DFT results

At the r²SCAN+rVV10 level, CdSe(110) [F-43m] covered by TaSi₂(0001) [P6₄22] (remark: this method failed a lab check: work of separation) shows an ideal work of separation (W_sep) of 1.23 J m⁻². At the r²SCAN+rVV10 level, Os(0001) in contact with MoN-terminated δ-MoN-structured MoN(11−20) shows a separation work of 4.46 J m⁻², a metal–substrate work of adhesion W_a (not exceeding 2σ_metal) of 4.46 J m⁻², a contact angle of 77.0 deg and an interface spacing of 2.04 Å. At the r²SCAN+rVV10 level, Pt(001) on KCl(110) (rock salt structure) (remark: this method failed a lab check: a work of adhesion's change between two substrates) shows a separation work of 0.640 J m⁻², a metal–substrate work of adhesion W_a (not exceeding 2σ_metal) of 0.641 J m⁻² and a contact angle of 138 deg. At the r²SCAN+rVV10 level, NdNbO₄(110) [C2/c] covered by GaN(10-10) [P6₃mc], lattice match 2 shows an ideal work of separation (W_sep) of 1.42 J m⁻², a smallest cross-interface atomic separation of 1.89 Å and a potential step due to the interface dipole of 1.89 eV.